Calculated properties

- Ta2W5(0001) surface (space group R-3m, rhombohedral), 12.9 Å slab: EAM (force field) γ_surf 3.10 J m⁻²
- Pd3CuIn2(110) surface (space group P4/mmm, tetragonal), 6.9 Å slab: HSE06 hybrid DFT (remark: doubtful: it includes the strain energy of another functional's geometry) γ_surf 0.92 J m⁻²